formula	space group	case	theory	remark	result
fcc iridium	No. 225	substitutional Ta atom	r²SCAN	the same calculation in PBEsol missed its lab check	one third of the trace of the isotropic elastic dipole tensor, Tr(P)/3 (positive if the defect expands the lattice) 6.8 eV
alpha-germanium	-	monovacancy, in its lowest form at each charge	DD-r2SCAN	the spin is unsure	isotropic elastic dipole in charge state -1 with the Fermi level at the VBM (positive for lattice expansion) -7.1 eV
body-centered cubic molybdenum	-	substitutional Cu atom	r²SCAN	the same calculation in PBEsol missed its lab check	one third of the trace of the isotropic elastic dipole tensor, Tr(P)/3 (positive if the defect expands the lattice) -5.4 eV
fluorite-type nickel disilicide	-	antisite Ni on the Si sublattice	PBEsol	not checked against measurements	one third of the trace of the isotropic elastic dipole tensor, Tr(P)/3 (positive if the defect expands the lattice) -7.5 eV
Au	Fm-3m	Ti on Au's site	PBEsol	this method missed its lab check	one third of the trace of the isotropic elastic dipole tensor, Tr(P)/3 (positive if the defect expands the lattice) -1.5 eV
3C-SiC	F-43m	Be on Si's site, in its lowest form at each charge	HSE06	not checked against measurements	isotropic elastic dipole in charge state -2 with the Fermi level at the VBM (positive for lattice expansion) -0.5 eV
body-centered cubic tungsten	-	substitutional Sn atom	RPBE	the same calculation in PBEsol missed its lab check	one third of the trace of the isotropic elastic dipole tensor, Tr(P)/3 (positive if the defect expands the lattice) 7.3 eV
Ag	Fm-3m	interstitial O, in the lowest form on its migration path	r²SCAN	a doubtful electronic state; the same calculation in PBEsol missed its lab check	one third of the trace of the isotropic elastic dipole tensor, Tr(P)/3 (positive if the defect expands the lattice) 8.6 eV